crystal	case	functional	remark	adsorption energy, negative when adsorption is favourable [eV]
acetic acid adsorbed on hydroxylated monoclinic HfO2(-111), with 2.3 terminal OH, 2.3 bridging OH and 2.3 H2O per nm²	coverage 0.76 per nm², intact	RPA@PBEsol//r2SCAN+rVV10	not checked against measurements; at best metastable, as a reacted form is lower in r2SCAN+rVV10	-1.24